Simulation summary

DFT-HSE06 run on monoclinic Cs₂CeSc₂Se₆ (C2/m, #12) finished: theoretical bandgap = 1.96 eV
DFT-r2SCAN run on monoclinic Zr₃PtGa₃ (C2/m, #12) finished: plasma frequency ω_p = 2.73 eV, rms electron group velocity at E_F = 3.34 ×10⁵ m/s, ρ_0λ product = 23.6 ×10⁻¹⁶ Ω m², smallest intraband plasma frequency = 2.22 eV, ω_p,max = 3.04 eV, figure of merit ρλ along the optimal transport axis = 19.9 ×10⁻¹⁶ Ω m²
r²SCAN+U run on triclinic Cu₂FeTi₃(PO₄)₆ (P1, #1) finished: theoretical bandgap = 0.00 eV
r²SCAN shifted to the HSE06 gap run on orthorhombic BaCuScS₃ (Cmcm, #63) finished: theoretical absorption onset relative to the band gap = 0.69 eV, energy at which direct absorption first reaches 10 per micrometre = 3.19 eV, direct optical absorption coefficient α at λ = 589 nm = 0.14 per μm, maximum theoretical PV efficiency for a 0.5-micrometer-thick absorber (direct absorption only) = 11.5 %